DFT results

Within r2SCAN+SOC, trigonal BaSr2Sb2 (space group P-3m1) (remark: The undoped crystal's own electrons and holes change the coefficient by 10 μV/K or more up to 10¹⁸ per cm³ at 900 K, and the second set's often at heavier doping and lower temperature too. Those values hang on the gap, and on giving electrons and holes the same relaxation time. r2SCAN usually makes a gap too narrow. HSE06 gives these bands a gap of 1.58 eV) is found to have a σ/τ at zero doping and T = 600 K of 1.4e-05 ×10¹⁸ per Ω m s. trigonal ZnPdTeO6 (space group P-31c) was studied in r2SCAN+SOC, where its undoped electrical conductivity over relaxation time along the c axis at 900 K equals 0.00019 ×10¹⁸ per Ω m s. Within r2SCAN+SOC, rhombohedral Bi4Te3Se3 (space group R3m) (remark: The undoped crystal's own electrons and holes change the coefficient by 10 μV/K or more up to 10¹⁹ per cm³ at 300 K, up to 10²⁰ at 600 K and up to 10²⁰ at 900 K, and the second set's often at heavier doping and lower temperature too. Those values hang on the gap, and on giving electrons and holes the same relaxation time. r2SCAN usually makes a gap too narrow. HSE06 gives these bands a gap of 0.17 eV) is found to have an undoped electrical conductivity over relaxation time along the c axis at room temperature of 0.044 ×10¹⁸ per Ω m s, an undoped electrical conductivity over relaxation time along the c axis at 600 K of 0.34 ×10¹⁸ per Ω m s and an undoped electrical conductivity over relaxation time along the c axis at 900 K of 0.77 ×10¹⁸ per Ω m s. hexagonal Ca3C3Se (space group P-6m2) was studied in HSE06+SOC, where its σ/τ at zero doping and T = 900 K equals 8.5e-05 ×10¹⁸ per Ω m s. Within HSE06+SOC, monoclinic AsS2 (space group P21) is found to have a σ/τ at zero doping and T = 900 K of 1.9e-05 ×10¹⁸ per Ω m s. Within HSE06+SOC, rhombohedral MgIn2Se4 (space group R-3m) is found to have a σ/τ at zero doping and T = 600 K of 6.1e-05 ×10¹⁸ per Ω m s. Within HSE06+SOC, monoclinic Ba3Ta2S8 (space group P2/m) is found to have a σ/τ at zero doping and T = 600 K of 6.9e-06 ×10¹⁸ per Ω m s. Within HSE06+SOC, orthorhombic Rb2As3 (space group Fmmm) is found to have an intrinsic a-axis conductivity per unit relaxation time (σa/τ) at T = 600 K of 0.00067 ×10¹⁸ per Ω m s, an intrinsic a-axis conductivity per unit relaxation time (σa/τ) at T = 900 K of 0.026 ×10¹⁸ per Ω m s, an intrinsic b-axis conductivity normalised by the relaxation time τ at 600 K of 0.0011 ×10¹⁸ per Ω m s, an intrinsic b-axis conductivity normalised by the relaxation time τ at 900 K of 0.039 ×10¹⁸ per Ω m s, an undoped electrical conductivity over relaxation time along the c axis at 600 K of 0.00044 ×10¹⁸ per Ω m s and an undoped electrical conductivity over relaxation time along the c axis at 900 K of 0.015 ×10¹⁸ per Ω m s. orthorhombic BaCaMgP2 (space group Cmc21) was studied in HSE06+SOC, where its σ/τ at zero doping and T = 600 K equals 6.5e-06 ×10¹⁸ per Ω m s. Within r2SCAN+SOC, rhombohedral Bi2Ge3Se6 (space group R3m) (remark: The undoped crystal's own electrons and holes change the coefficient by 10 μV/K or more up to 10²⁰ per cm³ at 300 K, up to 10²¹ at 600 K and up to 10²¹ at 900 K, and the second set's often at heavier doping and lower temperature too. Those values, of which some even have their sign reversed, hang on the overlap, and on giving electrons and holes the same relaxation time. r2SCAN can close a real gap. HSE06 gives these bands no gap) is found to have an undoped electrical conductivity over relaxation time along the c axis at room temperature of 17 ×10¹⁸ per Ω m s, an undoped electrical conductivity over relaxation time along the c axis at 600 K of 16 ×10¹⁸ per Ω m s and an undoped electrical conductivity over relaxation time along the c axis at 900 K of 15 ×10¹⁸ per Ω m s. Within r2SCAN+SOC, CdZn3O4 (space group P3m1) (remark: The undoped crystal's own electrons and holes change the coefficient by 10 μV/K or more up to 10¹⁸ per cm³ at 600 K and up to 10¹⁹ at 900 K, and the second set's often at heavier doping and lower temperature too. Those values, of which some even have their sign reversed, hang on the gap, and on giving electrons and holes the same relaxation time. r2SCAN usually makes a gap too narrow. HSE06 gives these bands a gap of 1.70 eV) is found to have a σ/τ at zero doping and T = 300 K of 3.7e-05 ×10¹⁸ per Ω m s. tetragonal Ag4TiSe4 (space group I-42m) was studied in HSE06+SOC, where its intrinsic a-axis conductivity per unit relaxation time (σa/τ) at T = 900 K equals 9.6e-05 ×10¹⁸ per Ω m s and its undoped electrical conductivity over relaxation time along the c axis at 900 K equals 1.8e-05 ×10¹⁸ per Ω m s.